First-principles data

We ran r2SCAN with HSE06 band edges on a Bi(Nd) center in NdBi2O4I in P4/mmm, no. 123 (growth conditions most conducive to defect formation) (remark: further charges may be stable) and found that its formation energy at the VBM for charge state +2 is -0.35 eV, its formation energy at the VBM for charge state +1 is -0.13 eV and its formation energy at the VBM for charge state 0 is 0.11 eV.
When an In(Al) center in In2AlAs3 in I-4m2, no. 119 (growth conditions most conducive to defect formation) is calculated with r2SCAN+rVV10 with HSE06 band edges, the formation energy at the VBM for charge state 0 is -0.03 eV.